Computed values

| Compound | Space group | Case | Theory | Result |
|---|---|---|---|---|
| tetragonal NaCd₂InS₄ | I-42m, no. 121 | - | DFT-r2SCAN | computed VBM–CBM gap 2.0 eV |
| triclinic Fe₂Co₃NiPd₂ | P-1, no. 2 | - | HISS | net spin moment 1.7 Bohr magnetons per atom |
| hexagonal Ca₃Sn(10-11) surface | P6₃/mmc, no. 194 | 8.2 Å thick film | SOGGA | electron work function 3.1 eV |
| tetragonal MgZr₂Mo | P4/mmm, no. 123 | neutral antisite Mo on the Mg sublattice, 32-atom host supercell, chemical potentials taken from the elemental phases | DFT-r2SCAN | ΔE_f 0.7 eV |
| monoclinic Ga₄As₃Sb | Pm, no. 6 | - | DFT-HSE06 | cell volume per atom 24 Å3/atom |
| La2Pd4AuSb3 | P-4m2 | neutral Sb interstitial, 30-atom cell, from the pure elements | PET-MAD-S 1.6 (machine-learned potential) | ΔE_f 1.4 eV |
| hexagonal Sc₂S(10-10) surface | P6₃/mmc, no. 194 | 11.9 Å thick film | DFT-PBEsol | electron work function 3.0 eV |
| orthorhombic CdHg₂SeTe₂ | Imm2, no. 44 | - | rSCAN | computed highest occupied to lowest unoccupied eigenvalue gap 0.019 eV |